Computed values

Compound & Case & Theory & Remark & Average adatom–adatom binding energy per atom of the cluster, isolated-adatom reference (positive = attractive) [eV] & Detachment energy of one atom to an isolated adatom [eV] & Formation energy per metal atom (reference: bulk metal) [eV] & Average binding energy per atom of the supported cluster, free-atom reference (positive = bound) [eV] & E_frag (2 + 2 atoms, fragments adsorbed) [eV] \\
\hline
a 4-atom W cluster on α-cristobalite SiO2(101) with 4.9 NH2 per nm² & lowest form found, unreacted with the surface & rev-vdW-DF2 & the same calculation in r2SCAN+rVV10 missed its lab check; may include a change of the surface itself; rests on an intact structure that is metastable against reacting with the surface; the surface is metastable, as it has a lower form; the flat form isn't level & 3.61 & 5.03 & 3.89 & 4.84 & 5.20 \\